Task: estimate the LDA result for the 3C-SiC (110) surface in No. 216 (13.9 Å film, hydrogen-capped).
Answer: electron affinity 3.62 eV

Task: estimate the WC result for a sheet of CdCl2 in R-3m (4 layers).
Answer: electron affinity 4.46 eV